First-principles data

NaBaAs (space group P6$_{3}$/mmc) / HSEsol / magnetic moment 0.00 Bohr magnetons per atom
Be$_{2}$SnSiAs$_{4}$ (space group I$\bar{4}$) / HSE06 / calculated band gap 1.31 eV
Na2BaSnTe4 (space group I-42m), (211) surface / r2SCAN+rVV10 / specific surface energy 0.40 J/m2
LiAt (space group F$\bar{4}$3m) / r2SCAN+rVV10 / magnetic moment 0.00 Bohr magnetons per atom
CaZnSn2 (space group R3m) / r2SCAN / density 5.34 g cm⁻³ / E$_{compound}$ − E$_{competing}$ phases 42 meV atom⁻¹ / energy of cohesion 2.92 eV atom⁻¹ / density of states at the Fermi level 0.11 per eV per atom
BiSc2F3 (space group P4/nmm) / r2SCAN+rVV10 (remark: the magnetic order is undecided) / largest atom-resolved magnetic moment 0.41 μ_B / μ$_{0M}$ 0.00 T / absolute DOS spin polarization at E$_{F}$ 0.00 % / energy of the lowest non-ferromagnetic order relative to the ferromagnetic state -3 meV per magnetic atom
Li$_{3}$AlF$_{6}$ (space group C2/m) / HSE06 / calculated direct gap E$_{g}$^dir 10.63 eV
VO$_{2}$ (space group Pca2$_{1}$), bands: r2scan / r2SCAN / bandwidth W of the frontier d states 2.18 eV / t$_{max}$ (frontier d bands) 0.327 eV / variation in orbital energy among the frontier d orbitals 0.54 eV
Fe3Al4Si (space group C2/c), no spin / r2SCAN / heat of formation 0.08 eV atom⁻¹
GeRu$_{2}$O$_{5}$ (space group P2$_{1}$/c) / r2SCAN / largest atom-resolved magnetic moment 0.91 μ_B / μ$_{0M}$ 0.00 T
YAl3S6 (space group Ibam) / r2SCAN / magnetic moment 0.00 Bohr magnetons per atom
CsCe(BO$_{3}$)(CO$_{3}$) (space group Cc) / HSE06 / calculated band gap 3.06 eV